Calculated properties

Crystal; Symmetry; Case; experimental value; Theory; Result
γ-MoC; P-6m2; (11-20) surface, 4.4 Å film; MoC (phase not stated): work function 3.8 eV; DFT (PBE); work function 4.23 eV
ferroelectric lithium metaniobate; #161; point defect N_{O}, 1 in 24; -; DFT (PBEsol); "net spin moment of the cell 1 μB; largest spin moment on one atom 0.563 μB"